DFT results

Sr4Mg3Ag (P4/mmm), (110) slab, t_film = 14.3 Å
functional: r2SCAN+rVV10
work function: 2.9 eV

A15 Nb3Pt (Pm-3n), Ga substituting for Nb, 1 in 24
functional: hybrid DFT (HSE06)
substitution energy: -0.4 eV